Calculated properties

ordered Mg2Si0.25Ge0.75 (Pm-3m, No. 221), neutral magnesium vacancy (V_Mg), 24-atom supercell by DFT (r2SCAN) → calculated widest gap near the Fermi level 0.478 eV, calculated gap between filled and empty levels 0.000 eV